MACE-MPA-0 (machine-learned potential) predicts that orthorhombic ordered ZrAsTe$_{0.5}$Se$_{0.5}$ in Imm2 has a cell volume per atom of 22 Å3/atom. DFT-r2SCAN predicts that tetragonal ZrRh$_{2}$Li in P4/mmm (+1.2% [110]/[001] shear strain) has a frequency of the lowest Γ-point optical mode (negative values denote imaginary frequencies) of 120.2 cm⁻¹. SOGGA11 gives MgBeGe2As4 in I-4 (on the lattice of MgBeSn2As4) (remark: without LO-TO splitting) a highest-frequency Γ mode without LO–TO splitting of 410 cm⁻¹. DFT-r2SCAN predicts that rhombohedral AlBN$_{2}$ in R3m (at 3 gigapascals) has a frequency of the lowest Γ-point optical mode (negative values denote imaginary frequencies) of 317.3 cm⁻¹, an isotropic average of the lattice thermal conductivity tensor at 300 K of 29.23 W m-1 K-1, a κ$_{L}$ perpendicular to c at 300 K of 23.62 W m-1 K-1 and an average κ$_{L}$ at 300 K (isotopically pure) of 29.58 W m-1 K-1.